Calculations on a freestanding sheet of In6Se5S [Cm] (2-layer) with PBE+D3(BJ) (remark: doubtful) yield an ionization potential of 5.65 eV.
With r2SCAN+D3(BJ)-ATM, we obtain for the (001) surface plane of scheelite-type ThGeO4 (11.5 Å thick layer) an ionization potential of 7.03 eV.
With PBEsol, we obtain for the (010) surface plane of Ge2STe [Cm] (4.0 Å thick layer) an ionization potential of 5.04 eV.
Calculations on the (110) surface plane of GaScAlN3 [I4mm] (8.6 Å thick layer) with PBEsol yield an ionization potential of 4.18 eV.
With LDA, we obtain for a freestanding sheet of WSSe [Cm] (3-layer) (remark: doubtful) an ionization potential of 5.27 eV.
Calculations on a freestanding sheet of SnCaF2I2 [P4mm] (1L nanosheet) with rev-vdW-DF2 (remark: doubtful) yield an ionization potential of 6.02 eV.
With optB88-vdW, we obtain for the (001) surface plane of TiGe2O6 [C2] (17.6 Å thick layer) an ionization potential of 8.42 eV.
Calculations on the (110) surface of VCoSi [F-43m] (11.5 Å film) with r2SCAN yield an ionization potential of 4.48 eV.
Calculations on the (10-10) surface of wurtzite InP [P63mc] (7.1 Å film) with RPBE+D3 yield an ionization potential of 5.04 eV. Measurements on InP (F-43m) find an ionisation energy of 5.7 eV (sum of gap and electron affinity).
With HSE06@PBE, we obtain for the (0001) surface of β-Si3N4 [P63/m] (5.8 Å film) an ionization potential of 7.08 eV.
Calculations on a slab cut parallel to the (11-20) plane of Zn4MgS5 (about 8 Å thick, orientation given in the ordered crystal's axes, with tellurium in place of the outermost sulfur) with HSE06@PBE yield an ionization potential of 6.17 eV.
With PBEsol+D3, we obtain for the (100) surface plane of MgNa2Cl4 [Pbam] (13.7 Å thick layer) an ionization potential of 6.48 eV.
With PBE, we obtain for the (110) surface plane of cubic BP (9.6 Å thick layer) an ionization potential of 5.58 eV.
Calculations on the (11-20) surface of CdHgSeTe [R3m] (8.9 Å film) with PBE yield an ionization potential of 5.24 eV.
Calculations on the (0001) surface plane of A-type Y2O3 [P-3m1] (11.8 Å thick layer) with LDA yield an ionization potential of 6.75 eV.
With PBEsol, we obtain for the (101) surface of RbInTe2 [I4/mcm] (11.3 Å film) an ionization potential of 4.65 eV.
With PBEsol, we obtain for the (010) surface plane of GeSi3C [Cm] (7.1 Å thick layer) an ionization potential of 4.89 eV.
Calculations on a freestanding sheet of 2H-SnS2 (2-layer) with LDA yield an ionization potential of 6.88 eV. Experimentally, SnS2 (P-3m1) has an ionisation energy of 6.44 eV (single crystal, 300 K, slight surface contamination, possible band bending, XPS).
With PBEsol, we obtain for the (110) surface plane of chalcopyrite GaCuSe2 (7.9 Å thick layer) an ionization potential of 5.18 eV.
Calculations on a freestanding sheet of HfSTe [P6_3mc] (2-layer) with r2SCAN (remark: doubtful) yield an ionization potential of 5.46 eV.
With r2SCAN+SOC, we obtain for the (110) surface plane of zinc-blende TaC (6.8 Å thick layer) an ionization potential of 4.32 eV.
Calculations on a freestanding sheet of MoWS2Se2 [Pm] (1L nanosheet) with HSE06@PBE (remark: doubtful) yield an ionization potential of 5.30 eV.
With PBEsol, we obtain for the (11-20) surface of GaAlP2 [R3m] (5.8 Å film) an ionization potential of 5.56 eV.
Calculations on a freestanding sheet of Hf2SSe3 [Pm] (3-layer) with HSE06@PBE yield an ionization potential of 6.12 eV.